| crystal | space group | case | theory | result | measured |
|---|---|---|---|---|---|
| Ga3STe2 | Cm | - | the study of doping limits (r2SCAN+rVV10, against HSE06's band edges) | p-type dopability limit above the valence band edge -0.85 eV | - |
| HfSn2 | Fddd | - | r2SCAN+rVV10 | enthalpy of formation -0.32 eV per atom | - |
| β-dimagnesium silicide | - | - | the study of doping limits (r2SCAN, against HSE06's band edges) | p-type dopability limit above the valence band edge -0.31 eV; n-type doping limit below the conduction band minimum -0.67 eV | - |
| As2CuSb | I-42d | (112)-oriented surface | r2SCAN+rVV10 | surface energy σ 0.56 J m⁻² | - |
| gadolinium orthoborate (GdBO3) | R-3c | - | HSE06 hybrid DFT | calculated band gap E_g 6.70 eV | - |
| BaCa3Co8GaGe7K | I4mm | - | HSE06 hybrid DFT | calculated band gap E_g 0.00 eV | - |
| CuNi2Pt9ScZn3 | Pmmm | (101)-oriented surface | r2SCAN meta-GGA | H2O adsorption energy ΔE_ads in the molecular state from r2SCAN -1.04 eV | - |
| ScTi3C3N | P4/nmm | - | r2SCAN meta-GGA | ρ_calc 4.74 g/cm3; energy relative to the most stable decomposition products 21 meV/atom; crystal binding energy relative to isolated atoms 6.97 eV per atom; D(E_F) 0.09 per eV per atom | - |
| GeNiTi | Pnma | (013)-oriented surface, no spin | r2SCAN meta-GGA | WF 4.45 eV | - |
| Mg2As2O7 | P21/c | - | r2SCAN meta-GGA | ρ_calc 3.88 g/cm3; crystal binding energy relative to isolated atoms 4.69 eV per atom | Mg2As2O7 (thortveitite type, C2/m): density 4.004 g/cm³ (X-ray density) |
| O2SbTl | C2/c | Sn on the Sb site | r2SCAN+rVV10, against HSE06's band edges | depth of the impurity acceptor level above the top of the valence band 0.68 eV; distance of the deepest charge transition level from the closer band edge 0.68 eV | - |
| HO5TiV | Cc | (100)-oriented surface | r2SCAN+U+rVV10 | surface energy σ 0.63 J m⁻² | - |